Computed values

Calculations on Cr substituting for Si in sinoite (disilicon dinitride oxide) (charge -2, spin 2, about C1 symmetry, nucleus: Si with 1 O at 1.63 Å and 3 N at 1.64 to 1.74 Å, 3.04 Å from the atom with the most spin) with DD-PBE0 on HSE06 geometries yield an integrated spin magnetization in the atom's Voronoi volume of 0.012 electrons. With rev-vdW-DF2, we obtain for the reaction NiCp(NO)* → Ni(cyclo[CCHCHCHCH])(NO)* + H* on Al-terminated NiAl(100) (remark: this method missed its lab check; an adsorbate's ring lies on the surface, and has nearly left its metal; it probably has a faster way to split) a forward activation barrier from the adsorbed reactant of 1.23 eV. Calculations on polar orthorhombic (Pca21) Hf0.5Zr0.5O2 with Ga on 3.12% of the cation sites and P on 3.12% of the cation sites (stress-free, one quasi-random Hf15Zr15GaPO64 cell, single domain, axis 1 the long one and 3 along the polarization as counted from fluorite) with r²SCAN+rVV10 (remark: not checked against measurements) yield a C44 of 82 GPa, a C55 of 75 GPa and a C66 of 110 GPa. Calculations on the band of the scissor of NH2 bonded to Si (3 modes per cell) at the reacting site before the step N-H* + Mo(NtBu)2(NMe2)2 → N-Mo(NtBu)2(NMe2)* + HNMe2 on β-Si3N4(0001) with 6.0 NH2 and 6.0 NH per nm² (1.5 nm² cell) with rev-vdW-DF2 (remark: such values missed their lab check in r2SCAN+rVV10) yield an intensity-weighted average harmonic wavenumber of 1480 1/cm.